At the MACE-MPA-0 (machine-learned potential) level, Fe2Rh3Au3Al4 (I4/mmm) (remark: doubtful: it relaxed to a cell whose proportions differ from the given one's by over 8%) shows a bulk modulus of 164 GPa.

At the HISS level, Ti2NiPtGe2 (P-4m2) shows a bulk modulus of 178 GPa.

According to EAM (force field), FePd5Cu6 (Immm) has a bulk modulus of 142 GPa.

At the PBEsol level, In3Al2P2As3 (Imm2) shows a bulk modulus of 67 GPa.

At the MACE-MPA-0 (machine-learned potential) level, La2Co2PbGe3Si2 (C2) shows a bulk modulus of 89 GPa.

At the EAM (force field) level, Pd8Au3 (C2/m) shows a bulk modulus of 180 GPa.

At the SevenNet-0 (machine-learned potential) level, LaYMg5Cd (P4/mmm) shows a bulk modulus of 42 GPa.

According to r2SCAN, V7Fe6 (R-3m) (remark: doubtful) has a bulk modulus of 180 GPa.

According to PBEsol, Mn4Al3GaGe4 (I4mm) has a bulk modulus of 138 GPa.

According to PBEsol, In6NP3As2 (Cm) has a bulk modulus of 67 GPa.

According to r2SCAN, Cd2Si2SbPAs2 (C2) has a bulk modulus of 67 GPa.

According to PET-OMAD-S (machine-learned potential), Rh5Pt3 (P4/mmm) has a bulk modulus of 290 GPa.

According to PBEsol, NbRu2Fe (P4/mmm) has a bulk modulus of 243 GPa.

At the PET-OMat-S (machine-learned potential) level, Nb3CoSb (P21/m) shows a bulk modulus of 146 GPa.

According to PET-OMAD-S (machine-learned potential), Pt6AgAu3Cu4 (P1) has a bulk modulus of 195 GPa.

At the MACE-MPA-0+D3(BJ) (machine-learned potential) level, CdPbTa2O7 (Imma) shows a bulk modulus of 169 GPa.

At the PET-OMat-S (machine-learned potential) level, Fe2Pt4Ni3 (C2/m) shows a bulk modulus of 204 GPa.

According to r2SCAN, Hf3Zr3Zn2O2 (Cm) has a bulk modulus of 152 GPa.

At the rigid-ion Morse (force field) level, Zn2TiSnO6 (R3) shows a bulk modulus of 193 GPa.

According to PET-OMat-S (machine-learned potential), Fe6MnCo2 (R-3) has a bulk modulus of 150 GPa.

According to SevenNet-0 (machine-learned potential), BaAgF6 (R-3m) has a bulk modulus of 51 GPa.

At the PET-OMat-S (machine-learned potential) level, ZnIn2SeS3 (Cm) shows a bulk modulus of 38 GPa.

At the PBEsol level, Pt7Ga2Sn (I4/mmm) shows a bulk modulus of 207 GPa.

According to r2SCAN, Ca2PdAu (Cmmm) has a bulk modulus of 57 GPa.

According to rVV10, InGeTe3 (P-31m) has a bulk modulus of 27 GPa.

At the PET-OMat-S (machine-learned potential) level, TaMoRhCo (Fmmm) shows a bulk modulus of 239 GPa.

According to PET-OMat-S (machine-learned potential), VCo3Se4 (P-43m) has a bulk modulus of 33 GPa.

According to PBEsol, SrCa3Rh (P-1) has a bulk modulus of 22 GPa.

According to PET-OMat-S (machine-learned potential), Sc2FeAl4Ge2 (I4/mmm) has a bulk modulus of 91 GPa.

According to PBEsol, Ba2Mg6Sn3 (P-62m) has a bulk modulus of 36 GPa.

At the PBEsol level, Rh8Ni (I4/mmm) shows a bulk modulus of 287 GPa.

At the PBEsol level, YMoN3 (Cmcm) shows a bulk modulus of 154 GPa.